Simulation summary

With LDA (VWN)+SOC, we obtain for an isolated sheet of ZrSnSe₄ (biaxial strain ε∥ = -0.5%) an average DOS within approximately ±0.2 eV of the Fermi level of 0.225 states/eV per atom.
With DFT-LDA, we obtain for Cr2InC [R3m] an average DOS within approximately ±0.2 eV of the Fermi level of 0.975 states/eV per atom and an average electron speed at the Fermi level of 2.291 10⁵ m/s.
Calculations on Zr₆AlCrO₂ [Amm2] with WC yield an average DOS within approximately ±0.2 eV of the Fermi level of 0.739 states/eV per atom.
With SCAN+rVV10, we obtain for Sb3S4 [C2/m] an average DOS within approximately ±0.2 eV of the Fermi level of 0.194 states/eV per atom.
Calculations on NbMoCu₃Al₃ [Pmm2] (uniaxially strained by +2.4% along [001]) with HSE12 yield an average DOS within approximately ±0.2 eV of the Fermi level of 0.302 states/eV per atom.
With BEEF-vdW, we obtain for Ru2Mo2Si3Ge [P4mm] an average DOS within approximately ±0.2 eV of the Fermi level of 0.666 states/eV per atom.
Calculations on NbW₄Mo₅ [P4/mmm] (uniaxially strained by -2% along [001]) with DFT (PBEsol) yield an average DOS within approximately ±0.2 eV of the Fermi level of 0.570 states/eV per atom, an energy relative to the unstrained structure of 9.295 meV atom⁻¹ and a tension-positive uniaxial stress of -9.305 GPa.
Calculations on Y4Sb3S [Pmm2] (+1.5% biaxial strain in the (100) plane, other dimensions held) with r2SCAN meta-GGA yield an average DOS within approximately ±0.2 eV of the Fermi level of 0.352 states/eV per atom, an energy relative to the unstrained structure of 6.350 meV atom⁻¹ and an average in-plane normal stress (+ tensile, − compressive) of 2.337 GPa.
With r2SCAN meta-GGA, we obtain for La₃O [R3̄c] an average DOS within approximately ±0.2 eV of the Fermi level of 1.232 states/eV per atom.
With DFT-LDA, we obtain for TiTaGe [P4/nmm] (on the lattice of HfTaGe) an average DOS within approximately ±0.2 eV of the Fermi level of 0.621 states/eV per atom.
Calculations on Bi₂Se₂Te [I4/mmm] with HSEsol yield an average DOS within approximately ±0.2 eV of the Fermi level of 0.215 states/eV per atom.
Calculations on NbRhCu₂Ni₂ [Imm2] with DFT (PBEsol) yield an average DOS within approximately ±0.2 eV of the Fermi level of 0.701 states/eV per atom, a polycrystalline shear modulus in the Voigt-Reuss-Hill approximation of 105.3 GPa, an E_VRH of 274.3 GPa, a VRH Poisson's ratio of 0.302, a longitudinal sound speed in the polycrystalline material of 6.087 km s⁻¹ and a transverse wave speed cT in a polycrystalline solid of 3.242 km s⁻¹.